Simulation summary

r²SCAN predicts that the (100) surface of Ho2Cu2In in No. 127 (top layer Ho, then Cu) has a directionally averaged tensile surface stress of 0.8 N/m.
r²SCAN gives the (111) surface of vanadium arsenide (VAs) in No. 63 (top layer a half layer of V, then As) a directionally averaged tensile surface stress of -0.1 N/m.
r²SCAN+rVV10 gives the (10-1) surface of Ba2Sb3 in No. 14 (top layer Sb, then 4 Sb) a directionally averaged tensile surface stress of 0.3 N/m.
r²SCAN gives the (110) surface of Y2FeGaC in No. 123 (top layer a half layer of Y, then FeGaC) a directionally averaged tensile surface stress of 0.7 N/m.
r²SCAN gives the (100) surface of La3In4Ge in No. 140 (top layer La, then 2 In) a directionally averaged tensile surface stress of 1.5 N/m.
r²SCAN predicts that the (110) surface of Bi3NbO7 in No. 2 (top layer a half layer of Bi, then 2 O) has a directionally averaged tensile surface stress of -0.5 N/m.
r²SCAN gives the (401) surface of W3Al8 in No. 12 (top layer W3Al8, then W3Al8) a directionally averaged tensile surface stress of 1.6 N/m.
r²SCAN predicts that the (110) surface of PtSbSe in No. 198 (top layer Se, then Pt2SbSe) has a directionally averaged tensile surface stress of 2.0 N/m.
r²SCAN predicts that the (100) surface of BaSi2-type strontium digermanide (top layer Sr, then Ge) has a directionally averaged tensile surface stress of 0.6 N/m.
r²SCAN predicts that the (100) surface of Ni3P in I-4 (ending in Ni over P) has a directionally averaged tensile surface stress of 2.5 N/m.
r²SCAN gives the (110) surface of bismuth oxysulfide (Bi2O2S) in No. 58 (top layer Bi, then O) a directionally averaged tensile surface stress of 0.6 N/m.
r²SCAN+U predicts that the (110) surface of SrGaMoO5 in No. 15 (top layer O, then Sr) has a directionally averaged tensile surface stress of 0.1 N/m.